DFT results

At the r2SCAN+rVV10 level, ScHO (F-43m) shows a magnetic moment per atom of 0.00 μB/atom. According to DFT (r2SCAN), BaPbCl₄ (#26) has a formation enthalpy of -2.16 eV/atom. According to r2SCAN+rVV10, HfTiCu (#107) has a calculated electronic band gap of 0.00 eV. According to r2SCAN+rVV10, CrSeI (#59) has a CBM effective mass of 0.71 m_0. At the DFT (r2SCAN) level, BiTaO₄ (bismuth tantalate) (#13) shows a mh* along the heaviest direction of 2.41 m_0, a VB1–VB2 splitting at the VBM of 0.98 eV, a minimum energy separation to the next conduction band for states near the CBM of 0.34 eV and a minimum splitting between the top two valence bands near the VBM of 0.73 eV. At the r2SCAN+rVV10 with independent particles and HSE06's gap, at 589 nm level, Cs₂ScGaBr₆ (#225) shows a birefringence at 589 nm (if below the direct band gap) of 0.000 and a refractive index at 589 nm (for photon energies below the direct gap) of 2.03. At the DFT (r2SCAN) level, Mn₃AgAu (#107) shows a root-mean-square Fermi speed ⟨v_F²⟩^(1/2) of 5.59 10⁵ m/s. According to r2SCAN+rVV10, half-Heusler yttrium palladium bismuthide (#216) has a formation enthalpy of -1.05 eV/atom.